MgPb₃Sn₂S₆ [P3m1, trigonal] by PBEsol => bulk modulus K 63 GPa
Ti₄Ni₃ [P6/mmm, hexagonal] by MACE-MPA-0 (machine-learned potential) => bulk modulus K 148 GPa
YAg₂Ga₂ [I4/mmm, tetragonal] by PBEsol => bulk modulus K 95 GPa
PbMg₂Se₃ [P2₁/m, monoclinic] by PET-OMat-S (machine-learned potential) => bulk modulus K 54 GPa
MgTlAlTe₄ [I-4, tetragonal], lattice parameters set to MgInAlTe₄ values by PET-OMAD-S (machine-learned potential) => bulk modulus K 28 GPa
R-niobium pentoxide by HSE06+D3(BJ) => bulk modulus K 171 GPa
Ta4Mo3 [P6/mmm] by r2SCAN => bulk modulus K 226 GPa
Mo2Ti2S3Te5 [P3m1] by rVV10 => bulk modulus K 40 GPa
ZrNbV₂Ge₂ [P4mm, tetragonal] by PET-OMat-S (machine-learned potential) => bulk modulus K 160 GPa
Sn₂PtS₆ [P-3m1, trigonal] by rev-vdW-DF2 => bulk modulus K 40 GPa
Au₂CuSn [P4/mmm, tetragonal] by HSE06 => bulk modulus K 107 GPa
Hf₂Ir₂Co₂InPb [P-4m2, tetragonal] by PET-OMat-S (machine-learned potential) => bulk modulus K 137 GPa